Simulation summary

compound; symmetry; system; functional; formation enthalpy [eV]
Ge1 Si9; Cm, #8; neutral Si_i, supercell of 30 atoms, under silicon-rich conditions; PET-OMAD-S (machine-learned potential); 3.36
Co2 Si2 Ti1 V1; Pmn21, #31; neutral Ti_V, 24-atom host supercell, chemical potentials taken from the elemental phases; DFT-PBE; -0.67
HP3-silicon disulfide; -; neutral V_Si, supercell of 24 atoms, under silicon-rich conditions; PET-OMat-S (machine-learned potential); 4.75
beta-Si3N4; P63/m; neutral Si vacancy, 28-atom cell, N-rich; MACE-MPA-0 (machine-learned potential); 8.89